Calculated properties

Task: estimate the r2SCAN result for BaRu$_2$O$_5$ (No. 187).
Answer: formation energy from the elements -1.69 eV atom⁻¹

Q: What does r2SCAN give for the ScNi$_3$B (100) surface (No. 221) (without spin polarization) (remark: perhaps lowered by a distortion)?
A: The surface energy per unit area is 1.88 J/m².

Q: What does r²SCAN+U give for LiCuMg$_3$Ni$_3$O$_8$ (No. 166)?
A: The largest site-resolved magnetic moment is 1.70 μB, the μ$_{0M}$ is 0.64 T and the FM stabilisation energy against the most favourable competing order is 1 meV per magnetic atom.

Task: estimate the r²SCAN+rVV10 result for Mn$_7$As$_3$ (No. 63).
Answer: density 6.79 g/cm³, formation energy ΔE$_{cp}$ relative to the most competing phases 1 meV/atom, E$_{coh}$ per atom 3.69 eV atom⁻¹ and Fermi-level density of states 0.43 per eV per atom

Task: estimate the r2SCAN result for NaFeMoO5 (C2/c).
Answer: mean atomic volume 13.1 A^3/atom

Q: What does r2SCAN give for Mn$_4$Rh$_3$Pt (No. 139)?
A: The mean atomic volume is 13.9 A^3/atom.

Task: estimate the r2SCAN result for ScSbO$_4$ (No. 65).
Answer: formation energy from the elements -2.55 eV atom⁻¹

Task: estimate the r2SCAN result for the Cs$_4$Bi$_3$O$_2$F$_{15}$ (110) surface (No. 25).
Answer: IP 8.06 eV

Q: What does r2SCAN give for Zn$_3$SnO$_5$ (No. 194) (without spin polarization)?
A: The formation energy from the elements is -1.55 eV atom⁻¹.

Q: What does r2SCAN give for GeSi$_2$N$_4$ (No. 148)?
A: The calculated smallest valence-to-conduction band separation at the same k-point is 4.45 eV.

Q: What does r2SCAN give for the orthorhombic SrTcO$_3$ (011) surface?
A: The surface energy per unit area is 1.73 J/m².

Task: estimate the r²SCAN+rVV10 result for Au$_2$ZrOSe$_4$ (No. 11).
Answer: formation energy from the elements -0.96 eV atom⁻¹

Q: What does r2SCAN give for CuNi$_3$Fe$_5$Cr$_3$O$_{16}$ (No. 8)?
A: The density is 5.43 g/cm³, the formation energy ΔE$_{cp}$ relative to the most competing phases is 16 meV/atom and the E$_{coh}$ per atom is 5.19 eV atom⁻¹.

Q: What does r²SCAN+U give for ZnFeO2 (Amm2)?
A: The modulus of elasticity in shear is 37 GPa and the Young's modulus (Y) is 102 GPa.

Task: estimate the r2SCAN result for Rb$_5$ZnGeBr$_3$ (No. 63).
Answer: magnetic moment 0.00 μB/atom

Task: estimate the r2SCAN result for CuRuO$_3$ (No. 65).
Answer: magnetic moment 0.00 μB/atom

Task: estimate the r²SCAN+rVV10 result for Y$_2$Mg$_4$C$_3$Se (No. 164).
Answer: calculated smallest valence-to-conduction band separation at the same k-point 1.60 eV

Task: estimate the r2SCAN result for HfV2Co (R3m).
Answer: mean atomic volume 14.7 A^3/atom

Task: estimate the r2SCAN result for ZrNiCu$_2$ (No. 59).
Answer: magnetic moment 0.00 μB/atom

Q: What does r²SCAN+rVV10 give for Pb$_4$OSe$_3$ (No. 221)?
A: The formation energy from the elements is -0.55 eV atom⁻¹.

Task: estimate the r2SCAN result for BaAg$_2$O$_2$ (No. 141).
Answer: density 6.90 g/cm³ and E$_{coh}$ per atom 3.97 eV atom⁻¹

Q: What does r2SCAN give for SrCdHf$_2$O$_6$ (No. 31)?
A: The magnetic moment is 0.00 μB/atom.

Q: What does r2SCAN give for ZrSi$_2$N$_4$ (No. 166)?
A: The density is 4.28 g/cm³, the formation energy ΔE$_{cp}$ relative to the most competing phases is 267 meV/atom and the E$_{coh}$ per atom is 6.07 eV atom⁻¹.

Q: What does r²SCAN+U give for AuV3O6 (P2/m)?
A: The mean atomic volume is 12.8 A^3/atom.

Task: estimate the r2SCAN result for Ge$_2$ClF$_3$ (No. 198).
Answer: density 3.67 g/cm³, formation energy ΔE$_{cp}$ relative to the most competing phases 36 meV/atom and E$_{coh}$ per atom 3.78 eV atom⁻¹

Q: What does HSE06 give for Li3Fe2(P2O7)2 (P1)?
A: The largest site-resolved magnetic moment is 4.09 μB, the μ$_{0M}$ is 0.04 T and the FM stabilisation energy against the most favourable competing order is -6 meV per magnetic atom.

Q: What does r2SCAN give for W4Tc (I4/mmm)?
A: The magnetic moment is 0.00 μB/atom.

Q: What does r²SCAN+U give for V2SiO6 (P21/m)?
A: The largest site-resolved magnetic moment is 0.75 μB, the μ$_{0M}$ is 0.00 T and the FM stabilisation energy against the most favourable competing order is -10 meV per magnetic atom.

Task: estimate the r²SCAN+U result for Mg7FeV6O14 (P-1).
Answer: magnetic moment 0.00 μB/atom

Task: estimate the r²SCAN+U+rVV10 result for VMoF$_8$ (No. 14).
Answer: mean atomic volume 13.9 A^3/atom

Q: What does r2SCAN give for NbInAl$_2$ (No. 51) (without spin polarization)?
A: The mean atomic volume is 19.1 A^3/atom.

Task: estimate the r²SCAN+rVV10 result for the LiInI$_4$ (001) surface (No. 14).
Answer: surface energy per unit area 0.13 J/m²